Compound, Symmetry, Case, Method, Remark, Result
Ti2Sn intermetallic, -, "slab model of the (10-10) surface, about 8 Å thick, with silicon in place of the outermost tin", GGA-PBEsol, -, avg. NN distance r_NN 2.630 angstrom; out-of-plane distance between the outermost atoms 6.657 angstrom; distance from a substituted site to the nearest host atom in the film 2.492 angstrom
monoclinic hafnium molybdenum antimonide HfMoSb4, Cm, "neutral V(Sb) center (next to 1 Hf, 2 Mo and 3 Sb), 48-site supercell", r2SCAN-L, -, computed gap between the highest occupied and lowest unoccupied levels 0.000 eV
trigonal hafnium nickel arsenide HfNi2As2, P-3m1, "(11-20) surface plane, 5.9 Å thin film", HSE06, doubtful: it includes the strain energy of another functional's geometry, surface formation energy 1.32 J/m^2
tetragonal IrCo8 intermetallic, I4/mmm, "(001) surface plane, 3.5 Å thin film", HSE06, doubtful: it includes the strain energy of another functional's geometry, surface formation energy 1.99 J/m^2
rhombohedral titanium rhodium nickel antimonide Ti2RhNiSb2, R3m, "neutral V(Ti) center (10-fold site), 24-site supercell", optB88-vdW, -, "near-Fermi-level density of states (DOS, window half-width ≈ 0.4 eV) 0.137 states/eV per atom"
tetragonal hafnium aluminum germanide Hf2AlGe4, P-4m2, -, SG4, -, "near-Fermi-level density of states (DOS, window half-width ≈ 0.4 eV) 0.270 states/eV per atom"
rock-salt SnSe, Fm-3m, "Cu substituting for Sn, 1 in 16", GGA-PBEsol, -, computed gap between the highest occupied and lowest unoccupied levels 0.000 eV
monoclinic Sc8P3S4, C2/m, "Se(P) center (site 2 of 2), 1 in every 6 substituted", AM05, -, "near-Fermi-level density of states (DOS, window half-width ≈ 0.4 eV) 0.441 states/eV per atom"
orthorhombic Nb5Ru6Pd intermetallic, Immm, "(001) surface plane, 12.7 Å thin film", HSE06, doubtful: it includes the strain energy of another functional's geometry, surface formation energy 2.81 J/m^2
tetragonal Zr2RuPd intermetallic, P4/mmm, "(110) surface plane, 9.1 Å thin film", v2-sregTM, -, work function φ 4.05 eV
δ′-NbN, P63/mmc, -, HISS, -, "near-Fermi-level density of states (DOS, window half-width ≈ 0.4 eV) 0.117 states/eV per atom"
rhombohedral CuGeAsSe, R3m, -, r2SCAN+SOC, -, computed electronic band gap 0.00 eV
monoclinic Fe5Pb intermetallic, P2/m, -, GGA-PBEsol, -, magnetic moment 1.87 μ_B/atom
orthorhombic ordered Mg0.25Hg0.75Se0.5Te0.5, Pmm2, "neutral V(Te) center (next to 2 Hg and 2 Mg), 32-site supercell", HISS, -, computed widest band gap in the vicinity of the Fermi level 1.260 eV; computed gap between the highest occupied and lowest unoccupied levels 1.260 eV
trigonal tantalum chromium gallium carbide TaCrGaC, P-3m1, "Ge(C) center (next to 6 Cr), 1 in every 8 substituted", GGA-PBEsol, -, "near-Fermi-level density of states (DOS, window half-width ≈ 0.4 eV) 0.652 states/eV per atom; spin polarization ratio near the Fermi energy 1.45 %; total spin moment per cell 0.744 μ_B; largest single-site spin moment (m_max) 0.366 μ_B"
MgPb2S3, P-3m1, -, HSE06, -, computed widest band gap in the vicinity of the Fermi level 0.941 eV; computed gap between the highest occupied and lowest unoccupied levels 0.941 eV
cubic PtIn2 intermetallic, Fm-3m, "(311) surface plane, 5.8 Å thin film", N12, doubtful: it includes the strain energy of another functional's geometry, surface formation energy 1.04 J/m^2
triclinic HfSn2S2Te3Se, P1, -, HSE06+D3(BJ), doubtful: it relaxed to a cell whose proportions differ from the given one's by over 8%, ΔH_f -0.61 eV/atom
tetragonal yttrium platinum arsenide YPt3As, I4mm, "(100) surface plane, 6.0 Å thin film", r²SCAN, -, "near-Fermi-level density of states (DOS, window half-width ≈ 0.2 eV) 0.479 states/eV per atom"
CaPtPb2O6, Cmmm, "neutral Pb vacancy, 30-atom cell", vdW-DF2, -, "near-Fermi-level density of states (DOS, window half-width ≈ 0.4 eV) 0.574 states/eV per atom"
tetragonal Ba3Sr4 intermetallic, I4/mmm, -, vdW-DF3-opt1, -, "near-Fermi-level density of states (DOS, window half-width ≈ 0.2 eV) 1.364 states/eV per atom"
half-Heusler NiMnSb, F-43m, "neutral Sb(i) center, 24 atoms per supercell, pure elements as reference", LDA, doubtful: it includes the strain energy of another functional's geometry, defect formation enthalpy ΔH_f 1.71 eV
orthorhombic Pd3Pt9Al4 intermetallic, Amm2, -, EAM (force field), doubtful, G_H 60.02 GPa; isotropic Young's modulus in the Voigt–Reuss–Hill (VRH) scheme 166.0 GPa; ω_max(Γ) of the simulation cell 297.9 cm⁻¹; mixing energy relative to Pt3Al and Pd3Al in the P4/mbm structure 11.22 meV/atom; Poisson's ratio from the Hill-averaged bulk and shear moduli 0.383; isotropic aggregate V_P 4.566 km/s
tetragonal RuNiCuAl2 intermetallic, I4mm, -, PET-OMat-S (machine-learned potential), -, ΔH_f -0.48 eV/atom
orthorhombic BiSbSe3, Pmn21, -, r2SCAN+D4, doubtful: it includes the strain energy of another functional's geometry, ΔH_f -0.35 eV/atom
tetragonal ScMn2Al4 intermetallic, I4/mmm, -, MS1, -, "near-Fermi-level density of states (DOS, window half-width ≈ 0.4 eV) 0.497 states/eV per atom; spin polarization ratio near the Fermi energy -22.58 %; largest single-site spin moment (m_max) 2.538 μ_B"
trigonal Zr2TaC2N, P3m1, -, HSE06, -, "near-Fermi-level density of states (DOS, window half-width ≈ 0.4 eV) 0.227 states/eV per atom"
orthorhombic CdHgAsBr, Pmma, "ultrathin sheet, 2-layer slab", HISS+SOC, -, computed electronic band gap 2.32 eV
tetragonal Ru5Co4Ni intermetallic, P4/m, -, TM, -, "near-Fermi-level density of states (DOS, window half-width ≈ 0.4 eV) 1.230 states/eV per atom; spin polarization ratio near the Fermi energy -5.07 %; largest single-site spin moment (m_max) 0.913 μ_B"
tetragonal yttrium scandium aluminum carbide YSc2AlC, P4/mmm, "neutral Al(i) center, 30-site supercell", GGA-PBEsol, -, "near-Fermi-level density of states (DOS, window half-width ≈ 0.4 eV) 0.436 states/eV per atom"
hexagonal Ca2RhIn3 intermetallic, P63/mmc, "(10-10) surface plane, 15.3 Å thin film", HSE06, -, computed electronic band gap 0.00 eV
hexagonal TiPtGa intermetallic, P63/mmc, -, r²SCAN, -, lattice constant a 4.385 angstrom; lattice parameter c 5.481 angstrom